First-principles data

Calculations on V_N-O_N in α-GaN (charge +1, spin 1/2, about Cs symmetry, nucleus: Ga with 2 N at 1.96 Å and 1 O at 2.10 Å, with the most spin) with PBEsol on HSE06 geometries yield a ⁶⁹Ga nuclear quadrupole coupling eQV_zz/h of 45.0 MHz and a net unpaired spin inside the atomic Voronoi polyhedron of 0.195 electrons.